Calculated properties

hydroxylated hexagonal La₂O₃(0001) (10.0 OH/nm²), Xe atom (no bond to the surface) of reacted XeF2 (split into Xe (with no bond to the surface) and 2 × F (on La)), θ = 0.83 nm⁻² by PBEsol ΔSCF on r2SCAN+rVV10 geometries (remark: its lab check passed, but had no case like this; one of several forms of this termination; the surface is metastable, as it has a lower form; other products may be lower; a little less sure, as it converged slowly) → core-level Xe 3d5/2 binding energy (from the vacuum level of the adsorbate-free surface, calibrated to one measured line) 674.62 eV
bare Pd(111), Xe atom (bonded to Pd of the surface) of reacted XeF2 (split into Xe (on Pd) and 2 × F (on Pd)), coverage 0.95 per nm² by r2SCAN ΔSCF on r2SCAN+rVV10 geometries (remark: its lab check passed, but had no case like this; other products may be lower) → core-level Xe 3d5/2 binding energy (from the Fermi level, calibrated to one measured line) 669.62 eV